* beta-Si$_3$N$_4$, $\mathrm{Os_{Si}}$, charge +1, spin 1/2, about Cs symmetry, nucleus: Os with 4 N at 1.84 to 1.96 Å, part of the defect and with the most spin: DD-PBE0 on HSE06 geometries (remark: transition-metal guests' couplings missed their lab check; the orbital term is left out, and may be large; the isotropic part lacks core polarization) b(¹⁸⁹Os) (with A∥ = a + 2b) -73.5 MHz
* tetragonal SrTiO3 (I4/mcm), Os on Ti's site, charge -1, spin 1/2, about C4h symmetry, nucleus: Os with 6 O at 1.99 to 2.02 Å, part of the defect and with the most spin: DD-PBE0 on HSE06 geometries (remark: transition-metal guests' couplings missed their lab check; some of the distortion may be the host's own; the orbital term is left out, and may be large; the isotropic part lacks core polarization) b(¹⁸⁹Os) (with A∥ = a + 2b) -72.0 MHz
* rutile GeO$_2$, $\mathrm{Os_{Ge}}$, charge +1, spin 3/2, about D2h symmetry, nucleus: Os with 6 O at 1.93 to 1.94 Å, part of the defect and with the most spin: DD-PBE0 on HSE06 geometries (remark: transition-metal guests' couplings missed their lab check; the ground state is unsure; the orbital term is left out, and may be large; the isotropic part lacks core polarization) b(¹⁸⁹Os) (with A∥ = a + 2b) 3.09 MHz